DFT results

aqueous oxidation of the Si-Si bond of Si(OSiH3)3-SiH3 (a cluster model of silicon under its native oxide) by peracetic acid, 1 M etchant, +3 explicit H2O, multi-step oxidation / LC-ωPBE-D3(BJ)/SMD//B3LYP-D4 (remark: this method missed its lab check) / activation free energy at 25 °C (largest rise from the reactants or any earlier minimum) 100.3 kJ mol⁻¹ / common logarithm of the transition-state theory (TST) rate per bond per second in 1 molar etchant at 25 °C -4.8
Si–Si bond cleavage in the SiGe cluster model Si(GeH3)2(OH)-SiH3 by F⁻ in aqueous solution, 3 additional explicit water molecules, 1 M etchant, associative pathway, not the lowest path found / ωB97M-V/C-PCM//B3LYP-D4 (remark: this method missed its lab check) / activation free energy at 25 °C (largest rise from the reactants or any earlier minimum) 64.1 kJ mol⁻¹
HF-assisted hydrolysis of the Ge–Ge bond in the germanium cluster model Ge(GeH3)(OH)2-GeH3 in aqueous solution, 3 additional explicit water molecules, 1 M etchant, direct pathway without an adduct, not the lowest path found / ωB97M-V/SMD//B3LYP-D4 (remark: this method missed its lab check; ωB97M-V's barriers for Ge and SiGe are far above those from measured etch rates) / activation free energy at 25 °C (largest rise from the reactants or any earlier minimum) 150.9 kJ mol⁻¹
aqueous Ga-Sb scission with H3PO4 as the etching species (GaCl2(H2O)-SbH2 cluster for GaSb), 3 extra explicit H2O, [etchant] = 1 M, direct route, no adduct / r2SCAN-D4/SMD//B3LYP-D4 (remark: this method missed its lab check; a lower path may exist; the metal has fewer neighbors than in many solids, so may react far more easily than its film; the metal may hold too few waters; ωB97M-V's barriers on metals are below measured ones) / effective activation Gibbs energy at 25 °C (maximum rise above the lowest preceding minimum, reactants and off-path minima included) 116.4 kJ mol⁻¹ / common logarithm of the transition-state theory (TST) rate per bond per second in 1 molar etchant at 25 °C -7.6
the aqueous oxidation of the Si-Si bond of Si(OH)F-Si on an edge of a ten-atom cage cut from silicon and capped with H, as on a (100) face (a cluster model of silicon) by H2O2, 3 further explicit waters, etchant at 1 mol/L, multistep oxidation / LC-ωPBE-D3(BJ)/SMD//B3LYP-D4 (remark: this method missed its lab check) / activation free energy at 25 °C (largest rise from the reactants or any earlier minimum) 87.8 kJ mol⁻¹ / common logarithm of the transition-state theory (TST) rate per bond per second in 1 molar etchant at 25 °C -2.6
OH⁻-mediated Ge–Si bond scission in the SiGe model cluster Ge(SiH3)2(OH)-SiH3 in water, 3 extra explicit H2O, [etchant] = 1 M, direct route, no adduct / LC-ωPBE-D3(BJ)/SMD//B3LYP-D4 (remark: this method missed its lab check; ωB97M-V's barriers for Ge and SiGe are far above those from measured etch rates) / activation free energy at 25 °C (largest rise from the reactants or any earlier minimum) 105.9 kJ mol⁻¹ / common logarithm of the transition-state theory (TST) rate per bond per second in 1 molar etchant at 25 °C -5.8
aqueous cleavage of the Ge-F bond of [GeF5-F]²⁻ by water (helped by HF), 3 further explicit waters, etchant at 1 mol/L, an alternative to the lowest path found, dissociative path / ωB97M-V/SMD//B3LYP-D4 (remark: this method missed its lab check; continuum solvation is poor at so high a charge) / activation free energy at 25 °C (largest rise from the reactants or any earlier minimum) 85.5 kJ mol⁻¹
the aqueous cleavage of the Si-N bond of Si(NH2)F2-N(SiH3)2 (a cluster model of silicon nitride) by water, 3 further explicit waters, in pure water, associative path / ωB97M-V/C-PCM//B3LYP-D4 (remark: this method missed its lab check; probably overstates the barrier, as another protonated group would leave first; ωB97M-V's Si-N barriers are far below those from measured etch rates) / activation free energy at 25 °C (largest rise from the reactants or any earlier minimum) 51.7 kJ mol⁻¹ / lg(k/s⁻¹) per bond from Eyring theory in pure H2O at 25 °C 3.7
Hf-O cleavage by aqueous acetic acid in a Hf(OH)3-OHf(OH)3 cluster representing HfO2, 3 added explicit waters, c(etchant) = 1 mol/L, via initial addition of the new group to the metal / LC-ωPBE-D3(BJ)/SMD//B3LYP-D4 (remark: this method missed its lab check; the metal has fewer neighbors than in many solids, so may react far more easily than its film; the metal may hold too few waters; ωB97M-V's barriers on metals are below measured ones; forms with a further bridge, which can be much lower, were left out) / activation free energy at 25 °C (largest rise from the reactants or any earlier minimum) 54.3 kJ mol⁻¹ / common logarithm of the transition-state theory (TST) rate per bond per second in 1 molar etchant at 25 °C 3.3
aqueous Si-N bond scission in Si(NH2)2F-NHSiH3 (a cluster representing silicon nitride) by HF in the presence of H3O⁺, microsolvated by 3 additional H2O, c(preassociated etchant) = 1 mol/L, competing associative path, not the lowest path found / ωB97M-V/SMD//B3LYP-D4 (remark: this method missed its lab check; ωB97M-V's Si-N barriers are far below those from measured etch rates) / activation free energy at 25 °C (largest rise from the reactants or any earlier minimum) 26.7 kJ mol⁻¹
aqueous oxidation of the Si-H bond of Si(OSiH3)(SiH3)(OH)-H (a cluster model of silicon with oxygen) by peracetic acid, 1 M etchant, +3 explicit H2O, multi-step oxidation / LC-ωPBE-D3(BJ)/SMD//B3LYP-D4 (remark: this method missed its lab check) / activation free energy at 25 °C (largest rise from the reactants or any earlier minimum) 110.6 kJ mol⁻¹ / common logarithm of the transition-state theory (TST) rate per bond per second in 1 molar etchant at 25 °C -6.6
Si–O bond cleavage by aqueous OH⁻ at Si(OH)2-O in the Si(OH)2O(SiH2O) ring (a cluster model of strained SiO2), 3 additional explicit water molecules, 1 M etchant, associative mechanism / DLPNO-CCSD(T)/CBS//B3LYP-D4 plus ωB97M-V/SMD solvation (remark: this method missed its lab check) / activation free energy at 25 °C (largest rise from the reactants or any earlier minimum) 47.1 kJ mol⁻¹ / common logarithm of the transition-state theory (TST) rate per bond per second in 1 molar etchant at 25 °C 4.6
Y–O bond cleavage by HF in the yttrium silicate cluster model Y(OH)2(H2O)-OSi(OH)3 in aqueous solution, 3 addl. explicit H2O, 1 M etchant, alt. path (not lowest found), ligand association at the metal first / ωB97M-V/SMD//B3LYP-D4 (remark: this method missed its lab check; the metal has fewer neighbors than in many solids, so may react far more easily than its film; the metal may hold too few waters; ωB97M-V's barriers on metals are below measured ones; forms with a further bridge, which can be much lower, were left out) / activation free energy at 25 °C (largest rise from the reactants or any earlier minimum) 55.7 kJ mol⁻¹
the aqueous cleavage of the Ga-O bond of [Ga(OH)3-OSi(OH)3]⁻ (a cluster model of a silicate of Ga) by acid hydrolysis with H3O⁺, 3 further explicit waters, etchant at 1 mol/L, hydrolysis / ωB97M-V/C-PCM//B3LYP-D4 (remark: this method missed its lab check; the metal has fewer neighbors than in many solids, so may react far more easily than its film; the metal may hold too few waters; ωB97M-V's barriers on metals are below measured ones; forms with a further bridge, which can be much lower, were left out) / activation free energy at 25 °C (largest rise from the reactants or any earlier minimum) 30.4 kJ mol⁻¹ / common logarithm of the transition-state theory (TST) rate per bond per second in 1 molar etchant at 25 °C 7.5
Hf-O bond-breaking step in the wet etch of Hf(OH)3-OSi(OH)3 (cluster model of Hf silicate) by aqueous HF with H3O⁺, 3 additional explicit water molecules, 1 M preassociated etchant, incoming ligand binds to the metal first / LC-ωPBE-D3(BJ)/SMD//B3LYP-D4 (remark: this method missed its lab check; the metal has fewer neighbors than in many solids, so may react far more easily than its film; the metal may hold too few waters; ωB97M-V's barriers on metals are below measured ones; forms with a further bridge, which can be much lower, were left out) / activation free energy at 25 °C (largest rise from the reactants or any earlier minimum) 65.5 kJ mol⁻¹ / per-bond log10 TST rate (rate in s⁻¹) for 1 M preassociated etchant at T = 25 °C 1.3
aqueous Ga-P scission with H3PO4 as the etching species (GaCl2(H2O)-PH2 cluster for GaP), 3 addl. explicit H2O, 1 M etchant, alt. path (not lowest found), ligand association at the metal first / ωB97M-V/SMD//B3LYP-D4 (remark: this method missed its lab check; the metal has fewer neighbors than in many solids, so may react far more easily than its film; the metal may hold too few waters; ωB97M-V's barriers on metals are below measured ones) / activation free energy at 25 °C (largest rise from the reactants or any earlier minimum) 56.8 kJ mol⁻¹
Si–Si bond breaking by F⁻ attack on Si(SiH3)2(OH)-SiH3 in water (cluster model for Si), 3 additional explicit water molecules, 1 M etchant, associative mechanism / LC-ωPBE-D3(BJ)/SMD//B3LYP-D4 (remark: this method missed its lab check) / activation free energy at 25 °C (largest rise from the reactants or any earlier minimum) 92.9 kJ mol⁻¹ / common logarithm of the transition-state theory (TST) rate per bond per second in 1 molar etchant at 25 °C -3.5
HF2⁻-mediated Si–O bond scission in the SiO2 model cluster Si(OH)3-OSiH3 in water, 2 additional explicit water molecules, 1 M etchant, associative pathway, not the lowest path found / ωB97M-V/SMD//B3LYP-D4 (remark: this method missed its lab check) / activation free energy at 25 °C (largest rise from the reactants or any earlier minimum) 43.4 kJ mol⁻¹
aqueous-phase Si–H bond breaking induced by HF2⁻ in the Si(GeH3)2F–H cluster representing SiGe, 3 additional explicit water molecules, 1 M etchant, associative pathway, not the lowest path found / r2SCAN-D4/SMD//B3LYP-D4 (remark: this method missed its lab check; rough, as a constrained structure stands in for a saddle) / activation free energy at 25 °C (largest rise from the reactants or any earlier minimum) 47.0 kJ mol⁻¹
aqueous etching reaction in which HF acts with H3PO4 to split the Si–N bond of SiF3-N(SiH3)2 (a model cluster for Si3N4), 3 more waters included explicitly, 1 mol dm⁻³ etchant with its components already associated, proceeds associatively / ωB97M-V/SMD//B3LYP-D4 (remark: this method missed its lab check; ωB97M-V's Si-N barriers are far below those from measured etch rates) / effective activation Gibbs energy at 25 °C (maximum rise above the lowest preceding minimum, reactants and off-path minima included) 47.8 kJ mol⁻¹ / per-bond log10 TST rate (rate in s⁻¹) for 1 M preassociated etchant at T = 25 °C 4.4
aqueous cleavage of the B-O bond of B(OH)2-OSi(OH)3 (a cluster model of borosilicate glass) by two HF, 3 more waters included explicitly, 1 mol dm⁻³ etchant with its components already associated, proceeds associatively / ωB97M-V/SMD//B3LYP-D4 (remark: this method missed its lab check) / activation free energy at 25 °C (largest rise from the reactants or any earlier minimum) 47.6 kJ mol⁻¹ / per-bond log10 TST rate (rate in s⁻¹) for 1 M preassociated etchant at T = 25 °C 4.5
SiF3-N(SiH3)2 + N(CH3)4⁺/OH⁻ reaction in water (Si–N cleavage, silicon nitride cluster model), microsolvated by 3 additional H2O, c(preassociated etchant) = 1 mol/L, competing associative path, not the lowest path found / PBE0-D3(BJ)/SMD//B3LYP-D4 (remark: this method missed its lab check; rough, as a constrained structure stands in for a saddle; ωB97M-V's Si-N barriers are far below those from measured etch rates) / activation free energy at 25 °C (largest rise from the reactants or any earlier minimum) 78.6 kJ mol⁻¹
oxidative attack of peracetic acid on the Ge–Si bond of GeH(SiH3)F–SiH3 (a cluster mimicking SiGe) in aqueous medium, 1 M etchant, +3 explicit H2O, multi-step oxidation / LC-ωPBE-D3(BJ)/SMD//B3LYP-D4 (remark: this method missed its lab check; ωB97M-V's barriers for Ge and SiGe are far above those from measured etch rates) / activation free energy at 25 °C (largest rise from the reactants or any earlier minimum) 108.3 kJ mol⁻¹ / common logarithm of the transition-state theory (TST) rate per bond per second in 1 molar etchant at 25 °C -6.2
aqueous Si–F bond cleavage in Si(OH)3-F by H2O with the assistance of HF, 3 additional explicit water molecules, 1 M etchant, associative pathway, not the lowest path found / PBE0-D3(BJ)/SMD//B3LYP-D4 (remark: this method missed its lab check) / activation free energy at 25 °C (largest rise from the reactants or any earlier minimum) 79.8 kJ mol⁻¹